Computed values

orthorhombic CuNiRhZr (No. 47), uniaxial strain ∥ [001]: +4.5%
functional: PBEsol
volume: 14.0 Å³/atom

RbAg2AuS2 (C2/m), +0.8% biaxial strain in the (010) plane
functional: r2SCAN
static dielectric constant: 7.9

rhombohedral Ga4InAs5 (No. 160)
functional: PET-MAD-S 1.6+D3(BJ) (machine-learned potential)
volume: 23.6 Å³/atom

rhombohedral MnCaSi2O6 (No. 148)
functional: PBEsol
largest spin moment on one atom: 4.323 μB

tetragonal AuBaSi3 (No. 107)
functional: PBEsol
lowest optical phonon at the zone centre (negative if imaginary): 102.8 cm⁻¹
resistivity from phonons at 300 K (in the basal plane): 11.76 μΩ cm
resistivity from phonons at 300 K (along c): 56.68 μΩ cm
electron-phonon coupling constant λ: 0.344
electrons' mean free path at 300 K: 11.99 nm

tetragonal FeCu2Br4 (No. 121)
functional: MACE-MPA-0 (machine-learned potential)
volume: 26.8 Å³/atom

hexagonal GaCuBa (No. 187)
functional: r2SCAN
lowest optical phonon at the zone centre (negative if imaginary): 88.61 cm⁻¹

tetragonal WK2RbS4 (No. 121)
functional: PBEsol
calculated band gap: 0.00 eV

NiAs-type TiSe (No. 194), -1% (11-20) biaxial strain
functional: r2SCAN
density of states within about 0.2 eV of the Fermi level: 0.634 states/eV per atom
mean Fermi velocity: 2.366 10⁵ m/s
energy relative to the unstrained cell: 2.193 meV/atom
mean in-plane stress, positive in tension: -2.106 GPa

hexagonal Pd6Ge2S (No. 189)
functional: MACE-MPA-0 (machine-learned potential)
remark: doubtful: it relaxed to a cell whose proportions differ from the given one's by over 8%
elastic constant C44: 41.41 GPa
Poisson's ratio (Hill average): 0.423
longitudinal speed of sound in a polycrystal: 4.066 km/s
transverse speed of sound in a polycrystal: 1.484 km/s
elastic Debye temperature: 201.7 K

monoclinic LiO (No. 12), at p = 1.5 GPa
functional: PET-MAD-S 1.6 (machine-learned potential)
mean lattice thermal conductivity at 300 K: 11.36 W/(m K)
mean lattice thermal conductivity at 300 K with a single isotope of each element: 11.46 W/(m K)

monoclinic SnCu2Rh (No. 12)
functional: PBEsol
calculated band gap: 0.00 eV